Simulation summary

Pm-3m LaSn3(100) on Ibam Ba2ZnAs2(010) by r²SCAN+rVV10 with HSE06 band edges (remark: this method failed a lab check: a barrier's change between two metals on one substrate) -> electron barrier 0.47 eV, hole barrier 0.65 eV
Pd3B(010)/ScAl3N4(010) [wurtzite (11-20)] Schottky contact by r²SCAN+rVV10 with HSE06 band edges (remark: this method failed a lab check: a barrier's change between two metals on one substrate) -> electron barrier 2.84 eV, hole barrier 2.20 eV
Si(001) covered by ScZn12 by r²SCAN with HSE06 band edges (remark: this method failed its lab check) -> electron barrier 0.21 eV, hole barrier 0.91 eV
TiC(100)/K2PdCl6(100) Schottky contact by r²SCAN+rVV10 with HSE06 band edges (remark: this method failed a lab check: a barrier's change between two metals on one substrate) -> electron barrier 0.29 eV, hole barrier 1.85 eV
Li on InP(110) by r²SCAN with HSE06 band edges (remark: this method failed a lab check: a barrier's change between two contacts on one III–V crystal; this method failed a lab check: a barrier's change between two nitrides or other such compounds on Si or Ge) -> electron barrier -0.73 eV, hole barrier 2.06 eV
NbRu(110)/SrAu2O4(112) Schottky contact by r²SCAN+rVV10 with HSE06 band edges (remark: this method failed a lab check: a barrier's change between two metals on one substrate) -> electron barrier 1.40 eV, hole barrier 1.73 eV
TiB(101)/AlGaN2(010) [wurtzite (10-10)] Schottky contact by r²SCAN+rVV10 with HSE06 band edges (remark: this method failed a lab check: a barrier's change between two metals on one substrate) -> electron barrier 1.34 eV, hole barrier 3.05 eV
Mo3Si(111)/InSe(0001) (P-6m2) Schottky contact by r²SCAN+rVV10 with HSE06 band edges (remark: this method failed a lab check: a barrier's change between two metals on one substrate) -> electron barrier -0.29 eV, hole barrier 1.39 eV
erbium impurity on the Ti site at the C49 TiSi2(010)/Si0.5Ge0.5(001) interface, areal density 1.62 × 10¹⁴ cm⁻² by HSE06 hybrid DFT (remark: an idealized interface; the same calculation in r2SCAN failed its lab check) -> electron barrier 0.47 eV, hole barrier 0.46 eV
single-layer MoSi2N4/Cr(100) interface by r²SCAN+rVV10 with HSE06 band edges (remark: this method failed a lab check: a barrier's change between two contacts, against spectra) -> electron barrier -0.01 eV, hole barrier 2.387 eV
TiAl(101)–spinel-structured ZnGa2O4(001) interface by r²SCAN+rVV10 with HSE06 band edges -> electron barrier 0.43 eV
Sn(100)–ilmenite-structured MgTiO3(10−14) interface by r²SCAN+rVV10 with HSE06 band edges -> electron barrier 1.12 eV
a-La0.7B0.3O1.5 gate dielectric on GaN by r²SCAN with hybrid band edges (remark: a learned potential made the glass; this method failed a lab check: barrier for electrons) -> electron barrier 2.053 eV
InGaAs2(001) covered by LaSi2 by r²SCAN with HSE06 band edges (remark: this method failed a lab check: a barrier's change between two contacts on one III–V crystal; this method failed a lab check: a barrier's change between two nitrides or other such compounds on Si or Ge) -> electron barrier -0.13 eV, hole barrier 0.65 eV
4H-SiC(0001) covered by ZrNi2Ga by r²SCAN with HSE06 band edges (remark: this method failed its lab check) -> electron barrier 1.08 eV, hole barrier 2.05 eV
Hf3Al3C5(0001)/rhombohedral BaTiO3(11-20) Schottky contact by r²SCAN+rVV10 with HSE06 band edges (remark: this method failed a lab check: a barrier's change between two metals on one substrate) -> electron barrier 0.25 eV, hole barrier 3.42 eV